Computed values

| crystal | space group | system | theory | remark | result |
|---|---|---|---|---|---|
| gas-phase dissociation SeMe(NHtBu) → SeMe + NHtBu | - | - | PBE0-D3(BJ)//ωB97X-D3(BJ) | not checked against measurements | bond dissociation energy at 0 K 2.23 eV |
| SiO2(101) (α-cristobalite, 4.9 single silanols/nm²) | - | band of the Hf-O stretch of OH bonded to Hf (mixed with the motion of the slab's own bonds; the higher in wavenumber of 2 such; one mode per cell) at the reacting site before the step O-Hf(C5H5)(OH)2* + H2O → O-Hf(OH)3* + CpH (earlier: HfCp(NMe2)3 binds at O-H and loses NMe2 as HNMe2, then H2O replaces the grafted group's NMe2 with OH, releasing HNMe2 (twice)), simulation cell of 1.6 nm² | r2SCAN+rVV10 | such values missed their lab check in r2SCAN+rVV10; less sure, as it couples to atoms that were held | harmonic wavenumber 676 cm-1 |
| (-111)-oriented monoclinic HfO2 with a bare surface | - | gain peak (mostly the symmetric C-H stretch of CH3 bonded to N; the higher in wavenumber of 2 such) in the infrared difference spectrum (after less before, reacting groups only, field normal to the surface, 20 cm-1 line width) of the step SiMe2(NMe2)2 → SiMe2(NMe2)* + NMe2*, simulation cell of 1.3 nm² | r2SCAN+rVV10 | not checked against measurements; the product may have lower forms | infrared intensity gained (per cell, as that of one line of the same height) 28 km/mol |
| gaseous GaF2(NH2) | - | name: amidodifluorogallium | binary-encounter-Bethe (BEB) theory on G0W0 levels//ωB97X-D3(BJ) | this method missed its lab check | peak total electron-impact ionization cross section 7.66 Å² |
| aqueous cleavage of the Si-O bond of Si(OH)3-OGe(OH)3 (a cluster model of SiGe's oxide) by F⁻ with NH4⁺ | - | 3 additional explicit water molecules, 1 M preassociated etchant, associative pathway | r2SCAN-D4/SMD//B3LYP-D4 | this method missed its lab check | Gibbs energy barrier at 25 °C (largest rise from the reactants or any minimum reached first) 40.3 kJ/mol; log10 of the Eyring rate per bond in s⁻¹ (25 °C, 1 mol/L of preassociated etchant) 5.7 |
| ZrO2 (Pca2₁) doped with Ti at 12.5% of the cation sublattice | - | (111)-oriented film at +2% biaxial strain, single Zr28Ti4O64 special quasirandom structure, lowest unconstrained polarization-switching path found for 32 formula units | DFT (PBEsol) | not checked against measurements; the polar phase is strongly distorted | switching barrier 3.5 meV per formula unit |
| Si-Si bond oxidation by Cl2 in water (silicon cluster model Si(SiH3)(OH)2-SiH3) | - | microsolvated by 3 additional waters, 1 mol/L etchant, concerted oxidation | B3LYP-D4/C-PCM | this method missed its lab check | Gibbs energy rise at 25 °C (between the two points that set ωB97M-V's barrier) 50.3 kJ/mol |
| an O vacancy with added S near the interface of Si4O5N2 on Si(001) | - | 0.3 Å into the amorphous Si4O5N2 from interface 1 | hybrid DFT (HSE06) | one site in one model; not checked against measurements | binding energy (positive if bound) relative to a free S atom (charge 0 before and after) 3.83 eV; binding energy (positive if bound) relative to a free S atom (Fermi level at the VBM of Si) 3.83 eV; binding energy (positive if bound) relative to a free S atom (Fermi level at mid-gap of Si) 3.83 eV; binding energy (positive if bound) relative to a free S atom (Fermi level at the CBM of Si) 3.83 eV |
| wet-etch step in which aqueous OH⁻ breaks the Si-Ge bond of the SiGe cluster model SiF3-Ge(SiH3)3 | - | 3 additional explicit water molecules, 1 M etchant, associative pathway, not the lowest path found | r2SCAN-D4/SMD//B3LYP-D4 | this method missed its lab check; rough, as a constrained structure stands in for a saddle; ωB97M-V's barriers for Ge and SiGe are far above those from measured etch rates | Gibbs energy barrier at 25 °C (largest rise from the reactants or any minimum reached first) 37.8 kJ/mol |
| uncoated θ-TaN(0001) whose outermost layer is Ta | - | ordered monolayer of the phosphonic acid C10H6F17O3P (R-PO(OH)2 → RPO3H* + ½ H2, R = 1H,1H,2H,2H-perfluorodecyl), 3.84 molecules per square nanometre, with 2 in the computational cell | rev-vdW-DF2 | a head's P has sunk onto the metal, so it's no plain phosphonate; a packing that reacted further is lower, so the layer may not last; a proton has passed between the heads, so the equation gives their average form | number of gauche bonds in the tails 1 per cell; mean number of bonds to the surface 3 per molecule; mean bond length from the molecule's O to the surface's Ta 2.12 Å |
| amorphous gallium zinc oxide with an atomic Ga:Zn ratio of 2:1 | - | Ga atom (bonded to 4 O; to 5 O without the defect; 2.44 Å from the defect) at interstitial H (charge +1; as a hydroxyl; nearest metals Ga at 2.4 Å, Ga at 2.6 Å, Zn at 2.6 Å, Ga at 2.6 Å and Zn at 3.2 Å) | DFT (r2SCAN) | not checked against measurements; a learned potential made the glass; without the cell's charged background, about 0.2 eV higher per unit of positive charge; with the core hole its sign may differ | initial-state Ga 1s binding-energy shift (relative to its element's mean in the defect-free film) 0.34 eV; initial-state Ga 1s binding-energy shift (relative to the same atom without the defect) 0.29 eV |
| cubic diamond (carbon) | - | Sn on a lattice site next to O on a lattice site, lowest-energy configuration for each charge state | DFT (r2SCAN) | - | relaxation volume (charge 0) 18.3 Å³; slope of the formation energy with tensile biaxial strain in the (001) plane (charge 0, minimum over orientations) -1079 meV/%; slope of the formation energy with tensile biaxial strain in the (001) plane (charge 0, maximum over orientations) -606 meV/%; slope of the formation energy with tensile strain under uniaxial stress along [110] (charge 0, minimum over orientations) -625 meV/%; slope of the formation energy with tensile strain under uniaxial stress along [110] (charge 0, maximum over orientations) -190 meV/% |
| bare Ge(100), with buckled dimers (p(2×2)) | - | one impact of a neutral 50 eV Ar atom, incident along the normal, aimed at a point 0.1 Å from the middle of the widest gap between the top atoms, on a line that passes 1.88 Å from Ge 1.6 Å below the top and 0.26 Å from Ge 3.0 Å below the top, slab at 0 K | r2SCAN molecular dynamics | not checked against measurements; not converged with the k-mesh; one trajectory, not a mean | number of the slab's bonds left broken (between the atoms that remain, after relaxing) 0.00 |
| copper (Cu) | Fm-3m | (111) cleavage through a layer of substitutional Bi on Cu sites, 2.01 Bi atoms/nm² (1 per 9 primitive surface cells), charge-neutral supercell, cleaved between atomic layers 2.06 Å apart | RPBE on rescaled r2SCAN geometries | not checked against measurements | relaxed work of separation (both faces together) 1.526 J/m² |
| Ga2O3 (amorphous) | - | Ga atom (bonded to 4 O; 3.22 Å from the defect) at an O vacancy holding one H (charge +1; as H on metal; the missing O was bonded to 3 Ga; nearest metals Ga at 1.7 Å, Ga at 1.9 Å, Ga at 2.8 Å, Ga at 2.9 Å and Ga at 3.2 Å) | DFT (r2SCAN) | such values missed their lab check; a learned potential made the glass | quadrupole coupling C_Q of ⁷¹Ga 17.6 MHz; field-gradient asymmetry η 0.20 |
| hydroxylated monoclinic ZrO2(001) surface (7.5 bridging OH/nm²) | - | C atom (in C7H12HfNO; bonded to H, 2 C and Hf; one of 5 alike) of the adsorbed product of the step O-Hf(C5H5)(NMe2)2* + H2O → O-Hf(C5H5)(NMe2)(OH)* + HNMe2 (earlier: HfCp(NMe2)3 binds at O-H and loses NMe2 as HNMe2), coverage = 0.93/nm2 | r2SCAN ΔSCF on r2SCAN+rVV10 geometries | its lab check passed, but had no case like this; the product may have lower forms | core-level C 1s binding energy (from the vacuum level of the adsorbate-free surface, calibrated to one measured line) 289.65 eV |
| CH3* dissociation to CH2* and H* on the Ru(10-15) surface at a precoverage of 7.4 CH3 nm⁻² | - | A = 1.35 nm² | optB88-vdW//rev-vdW-DF2 | not checked against measurements | reaction energy (each species adsorbed separately) -0.11 eV |
| Si2N2O | Cmc21 | Al on Si's site next to B on Si's site, charge -1, spin 1/2, about C1 symmetry, nucleus: O with 2 Si at 1.62 to 1.63 Å, 2.72 Å from the atom with the most spin | r2SCAN on HSE06 geometries | - | quadrupole coupling eQVzz/h of ¹⁷O -5.23 MHz; net spin on the atom (in its Voronoi cell) 0.021 electrons |
| NbI5 adsorbed on Si-terminated NbSi2(10-12) precovered with 13.7 Si per nm² | - | 1.53 nm² cell | RPBE//rev-vdW-DF2 | the same calculation in rev-vdW-DF2 missed its lab check on clean surfaces; the surface itself rearranges; the layer has a lower arrangement that the search missed | adsorption energy (negative if bound) -0.82 eV |
| 4H-carborundum | P63mc | P incorporated on the C sublattice next to F incorporated on the C sublattice, 4H polytype, charge +1, spin 1/2, on the quasi-cubic site of C and the quasi-cubic site of C, about C1 symmetry, nucleus: Si with 4 C at 1.87 to 1.90 Å, 2.98 Å from the atom with the most spin | hybrid DFT (HSE06) | the isotropic part lacks core polarization | principal ²⁹Si hyperfine value (smallest in size) -21.5 MHz; principal ²⁹Si hyperfine value (middle in size) -22.2 MHz; principal ²⁹Si hyperfine value (largest in size) -25.2 MHz |
| the gas-phase protolysis SiH3N(CH3)2 + HBr → SiH2BrN(CH3)2 + H2 | - | - | r2SCAN-D4//ωB97X-D3(BJ) | - | reaction enthalpy at 298 K -103.7 kJ/mol |
| Be/Si co-doped rocksalt GaN with 12.5% Be and 12.5% Si on the cation sites | - | zero stress, one Ga36Be6Si6N48 special quasirandom structure (SQS) | DFT-LDA | not checked against measurements | lattice constant a 4.132 Å |
| ordered Mg0.5Zn0.5O | Pmc21 | Gd incorporated on the Mg sublattice, alloy with an ordered atomic arrangement | HSE06 + a hydrogenic model with r2SCAN's band mass | the host's gap may be too narrow; this method missed its lab check; 4f levels left out | transition level above valence band (+1/0) 3.78 eV; transition level below conduction band (+1/0) 0.08 eV |
| dissociation of adsorbed cyclo[C(CH3)(SiI3)CHCHCHCH] into adsorbed MeCp and adsorbed SiI3 on Si-terminated HfSi(210), with axes b < c < a | - | - | optB88-vdW//rev-vdW-DF2 | not checked against measurements; an adsorbate has partly split | reaction energy (each species adsorbed separately) -1.91 eV |
| corundum (aluminium oxide) | - | H in an interstitial position next to La incorporated on the Al sublattice, lowest-energy configuration for each charge state | hybrid DFT (HSE06) | not checked against measurements | lowest principal value of the elastic dipole (positive if it expands the crystal) (charge -1, Fermi level at the valence band top) 14.0 eV; middle principal value of the elastic dipole (positive if it expands the crystal) (charge -1, Fermi level at the valence band top) 44.3 eV; highest principal value of the elastic dipole (positive if it expands the crystal) (charge -1, Fermi level at the valence band top) 58.0 eV |
| the reaction AlH(N(CH3)3)* → Al(N(CH3)3)* + H* on Al/Cu-terminated η2-CuAl(001) (axes b < c < a) | - | - | rev-vdW-DF2 | this method puts whole depositions too far uphill | reaction energy (each species adsorbed separately) 0.18 eV |
| Al2O3 on (0001) GaN | - | O atom (bonded to 3 Al at 1.79 to 1.84 Å; 5.2 Å from the defect's centre; 3.1 Å into the amorphous Al2O3 from the interface at the Ga face (0001) of GaN) at an O vacancy (charge +2; 1.1 Å into the amorphous Al2O3 from the interface at the Ga face (0001) of GaN) in a stack | PBEsol ΔSCF on HSE06 geometries | atoms' shifts narrowly missed their lab check; one small model of the interface; the glass has partly ordered; includes a wider rearrangement of the stack | core-level O 1s binding-energy shift (relative to the mean line inside the amorphous Al2O3 without the defect) 0.51 eV; initial-state part of the O 1s shift (relative to the mean line inside the amorphous Al2O3 without the defect) 0.71 eV; final-state (screening) part of the O 1s shift (relative to the mean line inside the amorphous Al2O3 without the defect) -0.20 eV |
| HfF4(-111) | - | reaction Hf(C2H5)2* + F* + C2H6(g) → Hf(C2H5)3* + HF(g) at a top Hf atom (originally bonded to 6 F), 1.78 nm² cell | r2SCAN+rVV10 | not checked against measurements | reaction energy of the ligand's uptake 3.20 eV |
| amorphous indium gallium oxide with an atomic In:Ga ratio of 1:1 | - | Ga atom (with a share of the trapped electrons; neighbours O at 1.86, 1.87 and 1.91 Å; nearest metal In at 2.60 Å; 4.75 Å from the defect) at interstitial H (charge -1; as a hydroxyl; nearest metals In at 2.4 Å, Ga at 2.6 Å, In at 2.8 Å, Ga at 3.1 Å and Ga at 3.3 Å) | DFT (r2SCAN) | such values missed their lab check; a learned potential made the glass; metals trap two of the electrons, and in HSE06 such forms are almost never as stable as charge +1 | quadrupole coupling C_Q of ⁷¹Ga -8.5 MHz; field-gradient asymmetry η 0.52 |
| GaN(10-10), with one NH2 on each top Ga and one H on each top N | - | O atom (bonded to N of the surface) of reacted O3 (split into H2NO (with NH2 from the slab, with no bond to the surface) and O2 (on Ga)), coverage 1.01 per nm² | r2SCAN on r2SCAN+rVV10 geometries | other products may be lower; less sure, as electrons probably drifted into a level that the hole pulls down | Bader charge of O (with the core hole, counting its charge) -0.29 e; adsorbate's gain of Bader electrons with the core hole (which overstates the charge transfer) 0.65 |
| the aqueous cleavage of the Ge-H bond of GeH2(SiH3)-H (a cluster model of SiGe) by HF2⁻ with NH4⁺ | - | 3 further explicit waters, etchant at 1 mol/L, its parts already together, direct path with no adduct | PBE0-D3(BJ)/SMD//B3LYP-D4 | this method missed its lab check | Gibbs energy of the reactant complex relative to the separated reactants (25 °C) 27.3 kJ/mol; Gibbs energy of the transition state relative to the separated reactants (Ge-F forms, Ge-H breaks and H transfer, 25 °C) 127.4 kJ/mol; Gibbs energy of the product complex relative to the separated reactants (25 °C) 31.6 kJ/mol |
| amorphous oxide with a metal composition of In:Ga:Zn = 1:4:1 | - | O atom (bonded to 3 Ga at 1.82 to 1.88 Å), melt-quench model no. 4, without defects | DFT (r2SCAN) | such values missed their lab check; a learned potential made the glass | quadrupole coupling C_Q of ¹⁷O 5.23 MHz; field-gradient asymmetry η 0.12 |